Computed values

With HSE06, we obtain for carbon at the oxygen position adjacent to a vacant oxygen site (C_O–Va_O) in baddeleyite-type HfO2 (at O sites with 4 Hf neighbors (average 2.20 Å) and 3 Hf neighbors (average 2.08 Å), spin moment 0 μB in the 0 charge state and 1 μB in the -1 charge state) a (−/0) acceptor level above the valence band of 4.55 eV and a (−/0) acceptor level below the conduction band of 1.17 eV.

Calculations on the band of the rock of CH3 bonded to Al (2 modes per cell) at the reacting site before the step AlMe2* → AlMe* + Me* (earlier: AlMe3 monomer dissociates at its bond to Me) on adsorbate-free Ru(0001) (cell area 1.0 nm²) with PBEsol (remark: not checked against measurements; one Me had left the Al atom beforehand, which the equation doesn't show; other bonds also changed, which the equation doesn't show) yield an absolute IR intensity A per cell (E-field perpendicular to the surface) of 0.0 km/mol.

With r2SCAN, we obtain for Al3Zr (I4/mmm) (tetragonal D0₂₃ phase, Pearson symbol tI16) (remark: not checked against measurements) a bulk ballistic conductance per unit area along [010] at room temperature of 0.435 ×10¹⁵ S/m².

With r2SCAN with HSE06 band edges, we obtain for a tantalum interstitial defect (Ta_i) in Si2CN4 (Aea2) (remark: a lower state may be missing; spin-orbit coupling matters here, and is left out; less sure for a partly filled d or f shell; an unsure finite-size correction; the host's gap may be too narrow) a (2+/3+) triple donor level above the valence band of 0.51 eV, a (2+/3+) triple donor level below the conduction band of 5.26 eV, a (+/2+) double donor level above the valence band of 1.42 eV and a (+/2+) double donor level below the conduction band of 4.36 eV.

With DD-PBE0 on HSE06 geometries, we obtain for boron at the gallium position adjacent to iron at the gallium position (B_Ga–Fe_Ga) in α-GaN (charge -1, spin 2, about C1 symmetry, nucleus: Ga with 4 N at 1.91 to 2.00 Å, 3.09 Å from the atom with the most spin) (remark: the isotropic part lacks core polarization) a ⁶⁹Ga isotropic hyperfine coupling of 5.58 MHz and a dipolar hyperfine coupling T(⁶⁹Ga) (A∥ = A_iso + 2T) of 0.60 MHz.

Calculations on tungsten diffusion in the Ir lattice with r2SCAN (remark: this method missed its lab check) yield an E(substitutional W) − E(most stable W state there) of 0.00 eV and a substitutional tungsten–iridium vacancy pair energy relative to the most stable tungsten state there of 1.58 eV.

Calculations on an ordered monolayer of the amine C6H7N (R-NH2 → RNH2*, R = phenyl) on bare NiAl(110) surface (coverage 3.46 molecules nm⁻², 2 per surface cell) with rev-vdW-DF2 (remark: this kind of calculation missed its lab check; such changes were mostly too negative) yield a work function shift ΔΦ on coating of -1.93 eV.

With rev-vdW-DF2//r2SCAN+rVV10, we obtain for initially bare Ag(100), after adsorbing 9.0 O per nm² (1.33 nm² cell) (remark: a rebuilt layer, which a real surface needn't reach; r2SCAN+rVV10 missed its lab check on level shifts) a vacuum level relative to the Fermi level of 5.58 eV and a ΔΦ relative to the unmodified surface of 1.05 eV.